Ca<sub>2</sub>BiCrO<sub>6</sub> (calcium bismuth chromium oxide) (P2<sub>1</sub>/m) | r2SCAN+U | r.m.s. amplitude of vibration of calcium parallel to the a axis at 298 K: 0.085 Å | √⟨u_b²⟩ of Ca at 298 K: 0.089 Å | u<sub>rms</sub>,∥c(Ca, 298 K): 0.077 Å | r.m.s. amplitude of vibration of bismuth parallel to the a axis at 298 K: 0.057 Å | √⟨u_b²⟩ of Bi at 298 K: 0.053 Å | u<sub>rms</sub>,∥c(Bi, 298 K): 0.054 Å
BaCu<sub>2</sub>F<sub>7</sub> (barium copper fluoride) (C2/c) | DFT-r2SCAN | r.m.s. amplitude of vibration of barium parallel to the a axis at 298 K: 0.095 Å | √⟨u_b²⟩ of Ba at 298 K: 0.097 Å | u<sub>rms</sub>,∥c(Ba, 298 K): 0.102 Å | r.m.s. amplitude of vibration of copper parallel to the a axis at 298 K: 0.078 Å | √⟨u_b²⟩ of Cu at 298 K: 0.084 Å | u<sub>rms</sub>,∥c(Cu, 298 K): 0.088 Å
MgVF6 (P-1) | r2SCAN+U | r.m.s. amplitude of vibration of fluorine parallel to the a axis at 298 K: 0.123 Å | √⟨u_b²⟩ of F at 298 K: 0.121 Å | u<sub>rms</sub>,∥c(F, 298 K): 0.118 Å
LaVGe<sub>3</sub> (lanthanum vanadium germanide) (P6<sub>3</sub>/mmc) | DFT-r2SCAN | u<sub>rms</sub>,∥c(La, 298 K): 0.079 Å | square root of the mean-square displacement (MSD) of La along an axis normal to c at 298 K: 0.080 Å | u<sub>rms</sub>,∥c(V, 298 K): 0.075 Å | square root of the mean-square displacement (MSD) of V along an axis normal to c at 298 K: 0.069 Å | u<sub>rms</sub>,∥c(Ge, 298 K): 0.084 Å | square root of the mean-square displacement (MSD) of Ge along an axis normal to c at 298 K: 0.072 Å
InTaO<sub>4</sub> (indium tantalate) (C2/m) | DFT-r2SCAN | r.m.s. amplitude of vibration of oxygen parallel to the a axis at 298 K: 0.104 Å | √⟨u_b²⟩ of O at 298 K: 0.094 Å | u<sub>rms</sub>,∥c(O, 298 K): 0.090 Å
As1 Fe1 O6 V1 (P4<sub>2</sub>nm) | r2SCAN+U | u<sub>rms</sub>,∥c(O, 298 K): 0.061 Å | square root of the mean-square displacement (MSD) of O along an axis normal to c at 298 K: 0.069 Å
CdCrF<sub>6</sub> (cadmium chromium fluoride) (R-3) | r2SCAN+U | u<sub>rms</sub>,∥c(Cd, 298 K): 0.125 Å | square root of the mean-square displacement (MSD) of Cd along an axis normal to c at 298 K: 0.153 Å | u<sub>rms</sub>,∥c(Cr, 298 K): 0.105 Å | square root of the mean-square displacement (MSD) of Cr along an axis normal to c at 298 K: 0.135 Å | u<sub>rms</sub>,∥c(F, 298 K): 0.153 Å | square root of the mean-square displacement (MSD) of F along an axis normal to c at 298 K: 0.166 Å
YN (yttrium mononitride) (P6<sub>3</sub>/mmc) | DFT-r2SCAN | u<sub>rms</sub>,∥c(Y, 298 K): 0.060 Å | square root of the mean-square displacement (MSD) of Y along an axis normal to c at 298 K: 0.067 Å | u<sub>rms</sub>,∥c(N, 298 K): 0.073 Å | square root of the mean-square displacement (MSD) of N along an axis normal to c at 298 K: 0.078 Å
CaNi3(CO3)4 (R32) | r2SCAN+U | u<sub>rms</sub>,∥c(Ca, 298 K): 0.092 Å | square root of the mean-square displacement (MSD) of Ca along an axis normal to c at 298 K: 0.092 Å | u<sub>rms</sub>,∥c(Ni, 298 K): 0.085 Å | square root of the mean-square displacement (MSD) of Ni along an axis normal to c at 298 K: 0.070 Å | u<sub>rms</sub>,∥c(C, 298 K): 0.088 Å | square root of the mean-square displacement (MSD) of C along an axis normal to c at 298 K: 0.074 Å
CaMg<sub>30</sub>VO<sub>32</sub> (calcium magnesium vanadium oxide) (P4/mmm) | r2SCAN+U | u<sub>rms</sub>,∥c(O, 298 K): 0.063 Å | square root of the mean-square displacement (MSD) of O along an axis normal to c at 298 K: 0.063 Å
W<sub>5</sub>Ge<sub>3</sub> (tungsten germanide) (I4/mcm) | DFT-r2SCAN | u<sub>rms</sub>,∥c(W, 298 K): 0.067 Å | square root of the mean-square displacement (MSD) of W along an axis normal to c at 298 K: 0.061 Å | u<sub>rms</sub>,∥c(Ge, 298 K): 0.078 Å | square root of the mean-square displacement (MSD) of Ge along an axis normal to c at 298 K: 0.061 Å
Sr<sub>3</sub>TbRhO<sub>6</sub> (strontium terbium rhodium oxide) (R-3c) | DFT-r2SCAN | u<sub>rms</sub>,∥c(Sr, 298 K): 0.074 Å | square root of the mean-square displacement (MSD) of Sr along an axis normal to c at 298 K: 0.075 Å | u<sub>rms</sub>,∥c(Tb, 298 K): 0.057 Å | square root of the mean-square displacement (MSD) of Tb along an axis normal to c at 298 K: 0.065 Å | u<sub>rms</sub>,∥c(Rh, 298 K): 0.052 Å | square root of the mean-square displacement (MSD) of Rh along an axis normal to c at 298 K: 0.058 Å